First-principles data

Co3Ga2Al2 (R-3m) was studied in PET-OMat-S (machine-learned potential), where its bulk modulus equals 142 GPa.
Within PBEsol+D3(BJ), Al₂SeSCl₂ (#6) is found to have a bulk modulus of 30 GPa.
Ti4AlSiC2 (P-6m2) was studied in PET-OMat-S (machine-learned potential), where its bulk modulus equals 148 GPa.
Al₂Sc₂Li₄Se₃S₅ (#1) was studied in PET-MAD-S 1.6+D3(BJ) (machine-learned potential), where its bulk modulus equals 41 GPa.
C₄Cl₄S₃ (#2) was studied in r2SCAN+D3(BJ), where its bulk modulus equals 11 GPa.
Within CHGNet 0.3.0 (machine-learned potential), PbNiK₂O₄ (#10) is found to have a bulk modulus of 80 GPa.
Ta₄Ge₃P (#166) was studied in PET-MAD-S 1.6 (machine-learned potential), where its bulk modulus equals 146 GPa.
Cu₂Cs₃I (#123) was studied in MACE-MPA-0+D3(BJ) (machine-learned potential), where its bulk modulus equals 11 GPa.